First-principles data

| Compound | System | Theory | Remark | Absolute oxygen-17 quadrupolar coupling C_Q averaged over all oxygen atoms [MHz] | Mean absolute ¹⁷O C_Q of the 46 OM3 sites (M = metal) [MHz] | Mean absolute ¹⁷O C_Q of the 48 OM4 sites (M = metal) [MHz] |
|---|---|---|---|---|---|---|
| a-InGaZnO4 cooled at a rate of 270 × 10¹² K/s | 96 O atoms, melt-quench model no. 7, without defects | HSE06 on r2SCAN geometries | such values missed their lab check; a learned potential made the glass | 3.92 | 5.14 | 2.83 |